bare α-Al2O3(0001), surface Al atom (bonded to 3 O, and to O of the adsorbate; 0.4 Å above the adsorbate-free surface's top heavy atom) beside reacted HCOOH (split into CHO2 (on Al) and H (on O)), coverage 0.73 per nm²; HSE06 ΔSCF on r2SCAN+rVV10 geometries (remark: other products may be lower); Al 2p3/2 relative binding energy (substrate line set to zero) -0.55 eV